BiInP2S6 (P2_1); HSE06+D3; calculated smallest direct gap: 2.03 eV; calculated density: 4.12 g cm⁻³; E_compound − E_competing phases: 57 meV/atom
Rb2CdBr6 (P2_1/c); r²SCAN+rVV10; calculated smallest direct gap: 2.10 eV
TlBi(AsO4)2 (Pm); HSE06; calculated smallest direct gap: 2.62 eV
cubic CsMgPO4·6H2O; r2SCAN; calculated smallest direct gap: 5.35 eV